| compound | system | method | remark | result |
|---|---|---|---|---|
| transition state in the aqueous oxidation of the Si-Si bond of SiH3-SiH3 (a cluster model of silicon) by H2O2 with H3O⁺ | 3 further explicit waters, etchant at 1 mol/L, its parts already together, one-step oxidation; at this point: 2 Si-O bonds form, Si-Si breaks, O-O breaks and 3 H transfers | ωB97M-V/SMD//B3LYP-D4 | - | Si-Si Wiberg bond order (bond to the leaving group) 0.77; intrinsic atomic orbital charge on the central Si 0.53 e; intrinsic atomic orbital charge on the leaving Si 0.44 e; Si-O Wiberg bond order (forming bond) 0.28 |
| first transition state in the aqueous cleavage of the Si-Si bond of Si(BH3⁻)(SiH3)(OH)-SiH3 (a cluster model of silicon with boron) by F⁻ | 3 further explicit waters, etchant at 1 mol/L, direct path with no adduct; at this point: Si-F forms and Si-Si breaks | ωB97M-V/SMD//B3LYP-D4 | continuum solvation is poor at so high a charge | Si-Si Wiberg bond order (bond to the leaving group) 0.26; intrinsic atomic orbital charge on the central Si 1.10 e; intrinsic atomic orbital charge on the leaving Si -0.21 e; Si-F Wiberg bond order (forming bond) 0.47 |
| first transition state in the aqueous oxidation of the Si-Si bond of SiH2(OH)-SiH2CH3 (a cluster model of carbon-doped silicon) by HO2⁻ | 3 further explicit waters, etchant at 1 mol/L, multistep oxidation; at this point: Si-O forms | ωB97M-V/SMD//B3LYP-D4 | - | Si-Si Wiberg bond order (bond to the leaving group) 0.95; intrinsic atomic orbital charge on the central Si 0.84 e; intrinsic atomic orbital charge on the leaving Si 0.58 e; Si-O Wiberg bond order (forming bond) 0.20 |
| aqueous SiH2(OH)-Si(SiH3)2GeH3 | before any attack on the bond shown by the dash | ωB97M-V/SMD//B3LYP-D4 | - | Si-Si Wiberg bond order (bond to the leaving group) 0.94; intrinsic atomic orbital charge on the central Si 0.91 e; intrinsic atomic orbital charge on the leaving Si -0.20 e; HOMO energy -9.408 eV; LUMO energy (may be a diffuse state) 0.672 eV |
| intermediate in the aqueous cleavage of the Si-Si bond of SiH-Si under the dimer of a nine-atom cage cut from Si(100) and capped with H (a cluster model of silicon) by F⁻ | 3 further explicit waters, etchant at 1 mol/L, direct path with no adduct; at this point: with the bond broken and a new group on the center | ωB97M-V/SMD//B3LYP-D4 | - | Si-Si Wiberg bond order (bond to the leaving group) 0.05; intrinsic atomic orbital charge on the central Si 0.69 e; intrinsic atomic orbital charge on the leaving Si -0.26 e; Si-F Wiberg bond order (new bond) 0.53 |
| first transition state in the aqueous cleavage of the Si-Si bond of Si(OH)3-SiH3 (a cluster model of silicon) by water (helped by NH3) | 3 further explicit waters, etchant at 1 mol/L, associative path; at this point: Si-O forms | ωB97M-V/SMD//B3LYP-D4 | - | Si-Si Wiberg bond order (bond to the leaving group) 0.89; intrinsic atomic orbital charge on the central Si 1.52 e; intrinsic atomic orbital charge on the leaving Si 0.29 e; Si-O Wiberg bond order (forming bond) 0.20 |
| the second transition state in the aqueous oxidation of the Si-Si bond of SiF3-SiH3 (a cluster model of silicon) by HO2⁻ | 3 further explicit waters, etchant at 1 mol/L, multistep oxidation; at this point: 2 H transfers | ωB97M-V/SMD//B3LYP-D4 | - | Si-Si Wiberg bond order (bond to the leaving group) 0.90; intrinsic atomic orbital charge on the central Si 1.65 e; intrinsic atomic orbital charge on the leaving Si 0.29 e |
| the second transition state in the aqueous cleavage of the Si-Si bond of Si(SiH3)(SnH3)(OH)-SiH3 (a cluster model of SiGeSn) by HF | 3 further explicit waters, etchant at 1 mol/L, associative path; at this point: Si-Si breaks and 2 H transfers | ωB97M-V/SMD//B3LYP-D4 | a structure keeps a stray imaginary mode | Si-Si Wiberg bond order (bond to the leaving group) 0.09; intrinsic atomic orbital charge on the central Si 1.03 e; intrinsic atomic orbital charge on the leaving Si -0.25 e |
| intermediate in the aqueous cleavage of the Si-Si bond of SiH2F-SiH3 (a cluster model of silicon) by HF | 3 further explicit waters, etchant at 1 mol/L, associative path; at this point: adduct | ωB97M-V/SMD//B3LYP-D4 | - | Si-Si Wiberg bond order (bond to the leaving group) 0.96; intrinsic atomic orbital charge on the central Si 0.95 e; intrinsic atomic orbital charge on the leaving Si 0.32 e |
| the first transition state in the aqueous cleavage of the Si-Si bond of SiH-Si under the dimer of a nine-atom cage cut from Si(100) and capped with H (a cluster model of silicon) by OH⁻ | 3 further explicit waters, etchant at 1 mol/L, associative path; at this point: Si-O forms | ωB97M-V/SMD//B3LYP-D4 | - | Si-Si Wiberg bond order (bond to the leaving group) 0.98; intrinsic atomic orbital charge on the central Si 0.21 e; intrinsic atomic orbital charge on the leaving Si 0.23 e; Si-O Wiberg bond order (forming bond) 0.15 |
| first intermediate in the aqueous cleavage of the Si-Si bond of SiH(OSiH3)(SiH3)-SiH3 (a cluster model of silicon's native oxide) by HF2⁻ | 3 further explicit waters, etchant at 1 mol/L, associative path; at this point: adduct | ωB97M-V/SMD//B3LYP-D4 | - | Si-Si Wiberg bond order (bond to the leaving group) 0.95; intrinsic atomic orbital charge on the central Si 0.72 e; intrinsic atomic orbital charge on the leaving Si 0.33 e; Si-F Wiberg bond order (new bond) 0.32 |
| the first intermediate in the aqueous cleavage of the Si-Si bond of SiH(OH)2-SiH3 (a cluster model of silicon) by HF2⁻ | 3 further explicit waters, etchant at 1 mol/L, associative path; at this point: adduct | ωB97M-V/SMD//B3LYP-D4 | - | Si-Si Wiberg bond order (bond to the leaving group) 0.90; intrinsic atomic orbital charge on the central Si 1.27 e; intrinsic atomic orbital charge on the leaving Si 0.27 e; Si-F Wiberg bond order (new bond) 0.43 |
| the second transition state in the aqueous oxidation of the Si-Si bond of Si(SiH3)2(OH)-SiH3 (a cluster model of silicon) by HO2⁻ | 2 further explicit waters, etchant at 1 mol/L, multistep oxidation; at this point: Si-O forms, Si-Si breaks, O-O breaks and H transfer | ωB97M-V/SMD//B3LYP-D4 | - | Si-Si Wiberg bond order (bond to the leaving group) 0.64; intrinsic atomic orbital charge on the central Si 0.80 e; intrinsic atomic orbital charge on the leaving Si 0.23 e |
| second transition state in the aqueous oxidation of the Si-Si bond of SiH-Si at a corner of a ten-atom cage cut from silicon and capped with H, as on a (111) face (a cluster model of silicon) by HO2⁻ | 3 further explicit waters, etchant at 1 mol/L, multistep oxidation; at this point: Si-O forms, Si-Si breaks and O-O breaks | ωB97M-V/SMD//B3LYP-D4 | - | Si-Si Wiberg bond order (bond to the leaving group) 0.60; intrinsic atomic orbital charge on the central Si -0.06 e; intrinsic atomic orbital charge on the leaving Si 0.62 e; Si-O Wiberg bond order (forming bond) 0.14 |
| first transition state in the aqueous cleavage of the Si-Si bond of SiH2(OH)-Si(OH)3 (a cluster model of silicon) by OH⁻ | 3 further explicit waters, etchant at 1 mol/L, associative path; at this point: Si-O forms and 2 H transfers | ωB97M-V/SMD//B3LYP-D4 | - | Si-Si Wiberg bond order (bond to the leaving group) 0.85; intrinsic atomic orbital charge on the central Si 0.72 e; intrinsic atomic orbital charge on the leaving Si 1.51 e; Si-O Wiberg bond order (forming bond) 0.09 |
| the first transition state in the aqueous cleavage of the Si-Si bond of SiH2(SiH3)-SiH3 (a cluster model of silicon) by water (helped by NH3) | 3 further explicit waters, etchant at 1 mol/L, associative path; at this point: Si-O forms | ωB97M-V/SMD//B3LYP-D4 | - | Si-Si Wiberg bond order (bond to the leaving group) 0.98; intrinsic atomic orbital charge on the central Si 0.34 e; intrinsic atomic orbital charge on the leaving Si 0.36 e; Si-O Wiberg bond order (forming bond) 0.25 |
| first transition state in the aqueous oxidation of the Si-Si bond of Si(OH)3-SiH3 (a cluster model of silicon) by H2O2 | 4 further explicit waters, etchant at 1 mol/L, multistep oxidation; at this point: Si-O forms and H transfer | ωB97M-V/SMD//B3LYP-D4 | - | Si-Si Wiberg bond order (bond to the leaving group) 0.85; intrinsic atomic orbital charge on the central Si 1.53 e; intrinsic atomic orbital charge on the leaving Si 0.26 e; Si-O Wiberg bond order (forming bond) 0.36 |
| the first transition state in the aqueous cleavage of the Si-Si bond of SiH2(OH)-SiH2OH (a cluster model of silicon) by HF | 3 further explicit waters, etchant at 1 mol/L, associative path; at this point: Si-F forms | ωB97M-V/SMD//B3LYP-D4 | - | Si-Si Wiberg bond order (bond to the leaving group) 0.94; intrinsic atomic orbital charge on the central Si 0.88 e; intrinsic atomic orbital charge on the leaving Si 0.79 e; Si-F Wiberg bond order (forming bond) 0.21 |
| first intermediate in the aqueous cleavage of the Si-Si bond of SiH2(OH)-Si(OH)3 (a cluster model of silicon) by F⁻ | 3 further explicit waters, etchant at 1 mol/L, associative path; at this point: adduct | ωB97M-V/SMD//B3LYP-D4 | - | Si-Si Wiberg bond order (bond to the leaving group) 0.86; intrinsic atomic orbital charge on the central Si 0.75 e; intrinsic atomic orbital charge on the leaving Si 1.49 e; Si-F Wiberg bond order (new bond) 0.23 |
| intermediate in the aqueous oxidation of the Si-Si bond of SiH2(OH)-Si(SiH3)(GeH3)2 (a cluster model of SiGe) by HO2⁻ | 3 further explicit waters, etchant at 1 mol/L, multistep oxidation; at this point: adduct | ωB97M-V/SMD//B3LYP-D4 | - | Si-Si Wiberg bond order (bond to the leaving group) 0.87; intrinsic atomic orbital charge on the central Si 0.93 e; intrinsic atomic orbital charge on the leaving Si -0.15 e |
| first intermediate in the aqueous cleavage of the Si-Si bond of Si(OH)3-SiH3 (a cluster model of silicon) by OH⁻ | 2 further explicit waters, etchant at 1 mol/L, associative path; at this point: adduct | ωB97M-V/SMD//B3LYP-D4 | - | Si-Si Wiberg bond order (bond to the leaving group) 0.84; intrinsic atomic orbital charge on the central Si 1.55 e; intrinsic atomic orbital charge on the leaving Si 0.21 e |
| the second transition state in the aqueous oxidation of the Si-Si bond of SiHF2-SiH3 (a cluster model of silicon) by peracetic acid | 3 further explicit waters, etchant at 1 mol/L, multistep oxidation; at this point: 2 Si-O bonds form, Si-Si breaks and O-O breaks | ωB97M-V/SMD//B3LYP-D4 | - | Si-Si Wiberg bond order (bond to the leaving group) 0.70; intrinsic atomic orbital charge on the central Si 1.43 e; intrinsic atomic orbital charge on the leaving Si 0.34 e; Si-O Wiberg bond order (forming bond) 0.06 |
| second intermediate in the aqueous oxidation of the Si-Si bond of SiH2(OH)-SiH2OH (a cluster model of silicon) by H2O2 | 3 further explicit waters, etchant at 1 mol/L, multistep oxidation; at this point: adduct | ωB97M-V/SMD//B3LYP-D4 | - | Si-Si Wiberg bond order (bond to the leaving group) 0.93; intrinsic atomic orbital charge on the central Si 0.76 e; intrinsic atomic orbital charge on the leaving Si 0.82 e |
| second transition state in the aqueous cleavage of the Si-Si bond of Si(SiH3)2(OH)-SiH3 (a cluster model of silicon) by two HF | 3 further explicit waters, etchant at 1 mol/L, its parts already together, associative path; at this point: Si-Si breaks | ωB97M-V/SMD//B3LYP-D4 | - | Si-Si Wiberg bond order (bond to the leaving group) 0.09; intrinsic atomic orbital charge on the central Si 1.07 e; intrinsic atomic orbital charge on the leaving Si -0.26 e |